Computed values

We ran r2SCAN on an O atom (neighbours Zn at 1.94 Å (which has 4 O), Zn at 1.96 Å (4 O), In at 2.00 Å (4 O); 3.72 Å from the defect) at an O vacancy (charge 0; the missing O was bonded to 1 In, 1 Ga and 1 Zn; nearest metals Zn at 1.7 Å, In at 1.7 Å, Ga at 2.8 Å, In at 3.1 Å and Ga at 3.3 Å) in low-density amorphous InGaZnO4 (5.24 g/cm³) (remark: such values missed their lab check; a learned potential made the glass) and found that its quadrupole coupling C_Q of ¹⁷O is -4.36 MHz and its field-gradient asymmetry η is 0.80.